Computed values

crystal, system, method, result
bare bixbyite In2O3(111), "recoil ejection of O from the surface, 7.58 eV primary knock-on atom O, 1.36 Å deeper than the outermost atom, 4 O–In bonds to the slab, directed along the normal toward vacuum, 1.78 nm² cell, 0 K, one simulation", r2SCAN molecular dynamics, attractive force drawing O back to the surface after 5.68 fs 1.28 eV/Å; attractive force drawing O back to the surface after 11.63 fs 2.87 eV/Å; attractive force drawing O back to the surface after 17.13 fs 3.83 eV/Å; attractive force drawing O back to the surface after 25.12 fs 3.16 eV/Å; attractive force drawing O back to the surface after 35.67 fs 1.34 eV/Å; attractive force drawing O back to the surface after 48.65 fs 0.85 eV/Å
bare hexagonal La2O3(0001), "recoil ejection of O from the surface, single recoil event of 10.56 eV, outermost O knocked outward at 0° to the surface normal, 3 O-La bonds to the substrate, 1.20 nm² supercell at 0 K", r2SCAN molecular dynamics, attractive force drawing O back to the surface after 48.08 fs 0.67 eV/Å; attractive force drawing O back to the surface after 57.44 fs 0.46 eV/Å